With DFT-PBEsol, we obtain for a neutral Hᵢ center in tetragonal MnFe₃ in P4/mmm, #123 (+1% biaxial strain in the (001) plane, 32-atom supercell) (remark: doubtful) an electronic density of states near the Fermi level (within about 0.4 eV) of 1.520 states/eV per atom.
With PET-MAD-S 1.6 (machine-learned potential), we obtain for rhombohedral Ta₄NbC₅ in R3̄m, #166 a formation energy from the elements of -0.73 eV per atom.
With DFT (r2SCAN), we obtain for a two-dimensional structure of monoclinic TaMoSe₄ in Cm, #8 (5L) an electronic density of states near the Fermi level (within about 0.2 eV) of 0.522 states/eV per atom.
Calculations on a (0001) slab of hexagonal Ag₃As in P6₃/mmc, #194 (9.6 Å thick film) with DFT (r2SCAN) yield a computed electronic band gap of 0.00 eV.
Calculations on monoclinic Sn₃Si₂Ge₁₁ in Pm, #6 with SevenNet-l3i5 (machine-learned potential) yield a K0 of 58 GPa.
With rev-vdW-DF2, we obtain for VZr2NbO8 in I-4 a net magnetic moment μ of 0.17 μ_B/atom.
With DFT (r2SCAN), we obtain for rhombohedral Sc₂In₂Al₃N₇ in R3m, #160 a computed max. energy gap near EF of 1.315 eV and a computed energy of the lowest unoccupied state relative to the highest occupied state of 1.315 eV.
Calculations on a (100) slab of tetragonal TaNbSe₈ in P422, #89 (11.8 Å thick film) with SevenNet-l3i5 (machine-learned potential) yield a specific surface energy of -0.07 J/m2.